First-principles data

compound; symmetry; theory; remark; result
O9 Po1 Sb3; Cmcm; DFT-HSE06; -; max. abs. magnetic moment per Po atom (within atomic spheres) 0.19 μB
F6 Mo1 Na1 Sn1; P3̄1c; DFT-HSE06; -; max. abs. magnetic moment per Mo atom (within atomic spheres) 1.76 μB
Cu1 Fe2 O24 P6 Ti3; P1; DFT-HSE06; -; "max. abs. magnetic moment per Fe atom (within atomic spheres) 3.55 μB; max. abs. magnetic moment per Cu atom (within atomic spheres) 0.82 μB"
Ag1 Cu2 F8 In1; I4̄; DFT-HSE06; -; max. abs. magnetic moment per Cu atom (within atomic spheres) 0.82 μB
Cu2Br13; P-1; DFT-HSE06; -; max. abs. magnetic moment per Cu atom (within atomic spheres) 0.30 μB
Ag3 F6 Pd1; P2₁/c; DFT-HSE06; -; "max. abs. magnetic moment per Pd atom (within atomic spheres) 0.63 μB; max. abs. magnetic moment per F atom (within atomic spheres) 0.10 μB"
Ba2 Cr2 Cs1 F11; I4/mmm; DFT-HSE06; -; max. abs. magnetic moment per Cr atom (within atomic spheres) 2.41 μB
Ca1 F6 Mn1 Sr1; P312; DFT-HSE06; -; max. abs. magnetic moment per Mn atom (within atomic spheres) 4.30 μB
NbS₂ (niobium(IV) sulfide); R3m; DFT-HSE06; -; max. abs. magnetic moment per Nb atom (within atomic spheres) 0.46 μB
Br9 Ca1 K3 Mn2; P3̄m1; DFT-HSE06; -; max. abs. magnetic moment per Mn atom (within atomic spheres) 4.51 μB
MgNb2Se4; C2/m; DFT-HSE06; -; max. abs. magnetic moment per Nb atom (within atomic spheres) 0.11 μB
Ba1 Fe2 Ho1 O5; Pmma; DFT-HSE06; 4f moments left out; "max. abs. magnetic moment per Fe atom (within atomic spheres) 3.79 μB; max. abs. magnetic moment per O atom (within atomic spheres) 0.14 μB"